Calculated properties

SevenNet-0 (machine-learned potential) predicts that the (110) surface plane of monoclinic Sc4Ni2GaGe4 [C2/m] (t_film = 11.4 Å) has a γ_surf of 1.3 J m-2.

DFT (PBEsol) predicts that the (100) surface plane of orthorhombic YbMgGe [Pnma] (t_film = 10.8 Å) has a γ_surf of 1.1 J m-2.